{"compound": "VW5N6", "space_group": "P-6m2", "system": "O substituting for N (site 1 of 3), 1 in 24", "method": "LDA+U", "DOS near EF (about ±0.4 eV) [states/eV per atom]": 0.472}
{"compound": "Ag5HfMg4", "space_group": "No. 123", "system": "(101) slab, 12.5 Å slab", "method": "BEEF-vdW", "WF [eV]": 4.02}
{"compound": "Al10Cu2Mo3W", "space_group": "No. 65", "system": "neutral antisite Al on the Mo sublattice (next to 12 Al), periodic cell with 32 atoms", "method": "rev-vdW-DF2", "DOS near EF (about ±0.4 eV) [states/eV per atom]": 0.285}
{"compound": "ZnTi3CN", "space_group": "No. 164", "method": "HSE06", "DOS near EF (about ±0.4 eV) [states/eV per atom]": 0.311}
{"compound": "alpha-cristobalite germania", "system": "neutral H interstitial defect, O-rich environment, 24 atoms per supercell", "method": "PBEsol", "energy of formation [eV]": 1.07}
{"compound": "MgSn2", "space_group": "C2/m", "system": "(100) surface, 9.5 Å film", "method": "PBEsol", "E_surf [J m⁻²]": 0.56}
{"compound": "Al3Ir2Ca2", "space_group": "No. 12", "method": "PBEsol", "calculated Eg [eV]": 0.00}
{"compound": "AgBSe2", "system": "neutral missing Se atom (4-fold site) in a sheet, periodic cell with 32 atoms", "method": "PBEsol", "remark": "doubtful: a reported test of magnetic order or of stability may not show what is said of it", "maximum displacement of a host atom from its unrelaxed position [Å]": 1.177}
{"compound": "cobalt trichloride (CoCl3)", "space_group": "No. 12", "system": "Sn substitutional on Co, 1 in every 8 substituted", "method": "r²SCAN+rVV10", "remark": "doubtful: the cells may be in different spin or electronic states, so their differences needn't come from the stated change", "total spin moment ms of the cell [μ_B]": 27, "highest spin moment of any atom [μ_B]": 2.910}
{"compound": "Zn2AuBaGe", "space_group": "No. 107", "system": "Cd substitutional on Au, 1 in every 5 substituted", "method": "PET-MAD-S 1.6 (machine-learned potential)", "substitution energy E_sub [eV]": 0.84}
{"compound": "Zr2Mo3Si4", "space_group": "P21/c", "system": "(010) surface, 13.4 Å film", "method": "MACE-MPA-0 (machine-learned potential)", "E_surf [J m⁻²]": 2.38}
{"compound": "Cu5Pt4Ge", "space_group": "No. 2", "system": "neutral missing Pt atom (next to 8 Cu, 1 Ge and 3 Pt), periodic cell with 30 atoms", "method": "HSE06", "DOS near EF (about ±0.4 eV) [states/eV per atom]": 0.241}
{"compound": "CdNa2BrCl3", "space_group": "No. 38", "method": "PBEsol", "polycrystalline transverse sound velocity [km/s]": 1.795, "Debye temperature (elastic) [K]": 201.8}
{"compound": "Ag8Pd3", "space_group": "No. 12", "method": "EAM (force field)", "lowest zone-center optical phonon frequency (negative if imaginary) [1/cm]": 54.41}
{"compound": "Al4Cu3Ag2Ti", "space_group": "No. 8", "method": "PBEsol", "lowest zone-center optical phonon frequency (negative if imaginary) [1/cm]": 68.89}
{"compound": "CuKH2", "space_group": "No. 12", "method": "HSE06", "calculated Eg [eV]": 2.26}
{"compound": "AgMgCl3", "space_group": "No. 162", "system": "(10-10) slab, 11.4 Å slab", "method": "HSE06", "ionization potential [eV]": 8.23}
{"compound": "GaCoFe", "space_group": "No. 107", "system": "(100) slab, 5.7 Å slab", "method": "r2SCAN", "DOS near EF (about ±0.2 eV) [states/eV per atom]": 0.575, "highest spin moment of any atom [μ_B]": 2.920}
{"compound": "Hf7TiC8", "space_group": "P4/mmm", "system": "B substituting for C (site 1 of 4), 1 in 16", "method": "PET-MAD-S 1.6 (machine-learned potential)", "substitution energy E_sub [eV]": 1.49}
{"compound": "lead polonide (PbPo)", "space_group": "No. 225", "system": "neutral O interstitial defect, Po-rich environment, 32 atoms per supercell", "method": "vdW-DF-cx", "remark": "doubtful: it includes the strain energy of another functional's geometry", "energy of formation [eV]": -0.17}
{"compound": "WMoSTe3", "space_group": "P21/m", "method": "PBEsol+DMFT", "maximum dynamically screened moment of a d shell in the paramagnetic state [μ_B]": 0.000, "maximum instantaneous local moment of a d shell [μ_B]": 1.769}
{"compound": "Hf6CN", "space_group": "P-31c", "system": "Ti substituting for Hf, 1 in 24", "method": "r2SCAN", "DOS near EF (about ±0.4 eV) [states/eV per atom]": 0.676}
{"compound": "ordered In1.5Ga1.5Se4", "space_group": "No. 166", "method": "AM05", "DOS near EF (about ±0.4 eV) [states/eV per atom]": 0.273}
{"compound": "Zn4Cd3InGa4", "space_group": "I4mm", "method": "LDA", "DOS near EF (about ±0.4 eV) [states/eV per atom]": 0.354}